Simulation summary

Formula, Symmetry, System, Theory, Remark, Result, lab value
(100) Mo3 Ti2 surface, C2/m, film thickness 19.0 Å, PET-MAD-S 1.6 (machine-learned potential), -, surface energy 2.58 J/m2, -
La2 O4 Sr1, Cmcm, -, DFT-PBE, -, volume 17.7 Å³/atom, -
(110) Ca1 Ge1 Mg1 surface, F-43m, film thickness 14.4 Å, PET-OMat-S (machine-learned potential), -, surface energy 0.67 J/m2, -
Al1 B1 N2, -, "film with its surfaces parallel to the (11-20) planes, ~7 Å thick, indexed on the ordered crystal's axes", PBE0@PBE, -, theoretical smallest direct gap 4.404 eV, -
HfZrO4, P-4m2, "neutral Zr-on-Hf antisite, 24-atom cell", DFT-PBEsol, -, mean outward shift of the defect site's first shell of neighbours 0.022 Å; largest shift of a host atom 0.022 Å, -
CdSnAs2, R-3m, "Zn substituting for Cd, 1 in 7", DFT-r2SCAN, doubtful: it includes the strain energy of another functional's geometry, substitution energy 0.26 eV, -
ordered Ta0.5Nb0.5Sb, Imm2, -, MACE-MPA-0 (machine-learned potential), -, formation energy -0.01 eV/atom, -
Hf2 Se6 Zr1, R-3, "neutral missing Hf atom, 36 atoms/cell", r2SCAN+D3(BJ)-ATM, "doubtful: the moment doesn't fit the electron count, so bands are partly filled on this k-mesh", net spin moment of the cell 1.72 μB; largest spin moment on one atom 0.169 μB, -
ordered Mg0.5Zn0.5O, P4/mmm, -, DFT-r2SCAN, doubtful: it includes the strain energy of another functional's geometry, energy of mixing from MgO and ZnO in the Fm-3m structure -5.491 meV/atom, -
(110) orthorhombic stannous sulfide surface, Pnma, film thickness 9.5 Å, MS2, -, theoretical band gap 0.74 eV, bulk SnS (Pnma): band gap 1.1 eV
nickel monosilicide, -, "film with its surfaces parallel to the (001) planes, thickness ≈ 8 Å, Co substituted for the outermost Ni", DFT-PBEsol, -, mean distance to the nearest neighbour 2.243 Å; height between the outermost atoms 6.564 Å; distance from a replaced site to the nearest atom of the rest of the film 2.213 Å, -
HfGeSn4N8, Pm, -, DFT-PBEsol, -, volume 15.8 Å³/atom, -